First-principles data

[r2SCAN] monoclinic Ti₇C₂N₅ [C2/m]: a-axis lattice constant = 10.00 Å, unit-cell parameter b = 3.016 Å, c lattice constant = 9.053 Å, ρ_calc = 5.245 g cm⁻³, mean nearest-neighbor separation = 2.116 Å, ∠(a, c) of the conventional cell = 95.80 degrees
[r2SCAN] Au6In5 [C2/m], -4.5% uniaxial strain along [100]: a-axis lattice constant = 27.50 Å, unit-cell parameter b = 4.580 Å, c lattice constant = 3.693 Å, ρ_calc = 12.56 g cm⁻³, mean nearest-neighbor separation = 2.729 Å, shortest Au–X distance (X in the first shell) = 2.715 Å
[PBEsol] orthorhombic Ag₂AlF₅ [Immm]: a-axis lattice constant = 3.693 Å, unit-cell parameter b = 5.602 Å, c lattice constant = 9.876 Å, ρ_calc = 5.488 g cm⁻³, mean nearest-neighbor separation = 1.960 Å
[PBEsol] orthorhombic Mg₁₂Ag₂AlGa [Cmmm]: a-axis lattice constant = 6.422 Å, unit-cell parameter b = 15.92 Å, c lattice constant = 6.406 Å, ρ_calc = 3.064 g cm⁻³, mean nearest-neighbor separation = 2.938 Å, shortest Al–X distance (X in the first shell) = 2.893 Å